When SrPdCuGa (R3m) is calculated with DFT-r2SCAN, the imaginary part of the dielectric constant due to interband transitions at 3 eV is 4.6 and the imaginary part of the dielectric constant due to interband transitions at 5 eV is 4.7.

We ran DFT-r2SCAN on GaPd$_{2}$Ca (#166) and found that its imaginary part of the dielectric constant due to interband transitions at 3 eV is 5.5 and its imaginary part of the dielectric constant due to interband transitions at 5 eV is 4.5.

When Al$_{5}$Ag$_{3}$Ca (#63) is calculated with DFT-r2SCAN, the imaginary part of the dielectric constant due to interband transitions at 0.5 eV is 58, the imaginary part of the dielectric constant due to interband transitions at 0.75 eV is 50, the imaginary part of the dielectric constant due to interband transitions at 1 eV is 45, the imaginary part of the dielectric constant due to interband transitions at 1.25 eV is 37, the imaginary part of the dielectric constant due to interband transitions at 1.5 eV is 37 and the imaginary part of the dielectric constant due to interband transitions at 2 eV is 28.

We ran DFT-r2SCAN on Zn$_{3}$AgSr$_{2}$ (#69) and found that its imaginary part of the dielectric constant due to interband transitions at 3 eV is 3.3 and its imaginary part of the dielectric constant due to interband transitions at 5 eV is 3.3.

When GaZn$_{2}$La$_{8}$ (#12) is calculated with DFT-r2SCAN, the imaginary part of the dielectric constant due to interband transitions at 3 eV is 9.3 and the imaginary part of the dielectric constant due to interband transitions at 5 eV is 4.6.

When Ti5Fe4Co (P4/mmm) is calculated with DFT-r2SCAN, the imaginary part of the dielectric constant due to interband transitions at 3 eV is 29 and the imaginary part of the dielectric constant due to interband transitions at 5 eV is 11.

We ran DFT-r2SCAN on NiMgSc (#63) and found that its imaginary part of the dielectric constant due to interband transitions at 0.5 eV is 50, its imaginary part of the dielectric constant due to interband transitions at 0.75 eV is 41, its imaginary part of the dielectric constant due to interband transitions at 1 eV is 33, its imaginary part of the dielectric constant due to interband transitions at 1.25 eV is 34, its imaginary part of the dielectric constant due to interband transitions at 1.5 eV is 26 and its imaginary part of the dielectric constant due to interband transitions at 2 eV is 18.

We ran DFT-r2SCAN on full-Heusler AlCrRu$_{2}$ (#225) and found that its imaginary part of the dielectric constant due to interband transitions at 3 eV is 31 and its imaginary part of the dielectric constant due to interband transitions at 5 eV is 7.9.

When Cu$_{2}$PdZr (#59) is calculated with DFT-r2SCAN, the imaginary part of the dielectric constant due to interband transitions at 0.5 eV is 65, the imaginary part of the dielectric constant due to interband transitions at 0.75 eV is 35, the imaginary part of the dielectric constant due to interband transitions at 1 eV is 25, the imaginary part of the dielectric constant due to interband transitions at 1.25 eV is 18, the imaginary part of the dielectric constant due to interband transitions at 1.5 eV is 16 and the imaginary part of the dielectric constant due to interband transitions at 2 eV is 17.

When Mo$_{3}$Cs$_{2}$As$_{3}$ (#187) is calculated with r2SCAN+rVV10, the imaginary part of the dielectric constant due to interband transitions at 3 eV is 8.8 and the imaginary part of the dielectric constant due to interband transitions at 5 eV is 8.6.

We ran DFT-r2SCAN on Mg8PdCu2 (Immm) and found that its imaginary part of the dielectric constant due to interband transitions at 0.5 eV is 115, its imaginary part of the dielectric constant due to interband transitions at 0.75 eV is 56, its imaginary part of the dielectric constant due to interband transitions at 1 eV is 29, its imaginary part of the dielectric constant due to interband transitions at 1.25 eV is 17, its imaginary part of the dielectric constant due to interband transitions at 1.5 eV is 14 and its imaginary part of the dielectric constant due to interband transitions at 2 eV is 24.

When LaScSb (P4/nmm) is calculated with r2SCAN+rVV10, the imaginary part of the dielectric constant due to interband transitions at 3 eV is 11 and the imaginary part of the dielectric constant due to interband transitions at 5 eV is 6.8.

When Pd$_{3}$EuS$_{4}$ (#223) is calculated with DFT-r2SCAN, the imaginary part of the dielectric constant due to interband transitions at 0.5 eV is 7.7, the imaginary part of the dielectric constant due to interband transitions at 0.75 eV is 6.3, the imaginary part of the dielectric constant due to interband transitions at 1 eV is 7.0, the imaginary part of the dielectric constant due to interband transitions at 1.25 eV is 12, the imaginary part of the dielectric constant due to interband transitions at 1.5 eV is 9.4 and the imaginary part of the dielectric constant due to interband transitions at 2 eV is 15.

When InNi$_{2}$Sc (#225) is calculated with DFT-r2SCAN, the imaginary part of the dielectric constant due to interband transitions at 0.5 eV is 25, the imaginary part of the dielectric constant due to interband transitions at 0.75 eV is 26, the imaginary part of the dielectric constant due to interband transitions at 1 eV is 30, the imaginary part of the dielectric constant due to interband transitions at 1.25 eV is 24, the imaginary part of the dielectric constant due to interband transitions at 1.5 eV is 14 and the imaginary part of the dielectric constant due to interband transitions at 2 eV is 14.

When Pt$_{3}$RuSc$_{4}$ (#123) is calculated with DFT-r2SCAN, the imaginary part of the dielectric constant due to interband transitions at 3 eV is 7.9 and the imaginary part of the dielectric constant due to interband transitions at 5 eV is 17.

When NiHf$_{2}$Si$_{2}$ (#127) is calculated with DFT-r2SCAN, the imaginary part of the dielectric constant due to interband transitions at 3 eV is 15 and the imaginary part of the dielectric constant due to interband transitions at 5 eV is 9.9.

When Mg4Ag3Bi (R-3m) is calculated with DFT-r2SCAN, the imaginary part of the dielectric constant due to interband transitions at 3 eV is 8.2 and the imaginary part of the dielectric constant due to interband transitions at 5 eV is 2.8.

We ran DFT-r2SCAN on HfMgY$_{2}$N (#123) and found that its imaginary part of the dielectric constant due to interband transitions at 0.5 eV is 16, its imaginary part of the dielectric constant due to interband transitions at 0.75 eV is 10, its imaginary part of the dielectric constant due to interband transitions at 1 eV is 16, its imaginary part of the dielectric constant due to interband transitions at 1.25 eV is 14, its imaginary part of the dielectric constant due to interband transitions at 1.5 eV is 15 and its imaginary part of the dielectric constant due to interband transitions at 2 eV is 14.

When Ag$_{3}$Pd$_{2}$ (#11) is calculated with DFT-r2SCAN, the imaginary part of the dielectric constant due to interband transitions at 0.5 eV is 63, the imaginary part of the dielectric constant due to interband transitions at 0.75 eV is 35, the imaginary part of the dielectric constant due to interband transitions at 1 eV is 26, the imaginary part of the dielectric constant due to interband transitions at 1.25 eV is 23, the imaginary part of the dielectric constant due to interband transitions at 1.5 eV is 19 and the imaginary part of the dielectric constant due to interband transitions at 2 eV is 15.

We ran DFT-r2SCAN on Al$_{2}$Pt$_{3}$Ta (#123) and found that its imaginary part of the dielectric constant due to interband transitions at 3 eV is 12 and its imaginary part of the dielectric constant due to interband transitions at 5 eV is 7.6.

We ran DFT-r2SCAN on Mn2Si (P63/mmc) and found that its imaginary part of the dielectric constant due to interband transitions at 0.5 eV is 43, its imaginary part of the dielectric constant due to interband transitions at 0.75 eV is 30, its imaginary part of the dielectric constant due to interband transitions at 1 eV is 27, its imaginary part of the dielectric constant due to interband transitions at 1.25 eV is 24, its imaginary part of the dielectric constant due to interband transitions at 1.5 eV is 21 and its imaginary part of the dielectric constant due to interband transitions at 2 eV is 17.

When InPd$_{12}$Sb$_{3}$ (#123) is calculated with DFT-r2SCAN, the imaginary part of the dielectric constant due to interband transitions at 3 eV is 11 and the imaginary part of the dielectric constant due to interband transitions at 5 eV is 6.6.

When BiPdSr (#187) is calculated with r2SCAN+rVV10, the imaginary part of the dielectric constant due to interband transitions at 3 eV is 8.8 and the imaginary part of the dielectric constant due to interband transitions at 5 eV is 5.6.

We ran DFT-r2SCAN on PtPd$_{8}$Ge$_{2}$ (#12) and found that its imaginary part of the dielectric constant due to interband transitions at 0.5 eV is 113, its imaginary part of the dielectric constant due to interband transitions at 0.75 eV is 65, its imaginary part of the dielectric constant due to interband transitions at 1 eV is 47, its imaginary part of the dielectric constant due to interband transitions at 1.25 eV is 34, its imaginary part of the dielectric constant due to interband transitions at 1.5 eV is 26 and its imaginary part of the dielectric constant due to interband transitions at 2 eV is 18.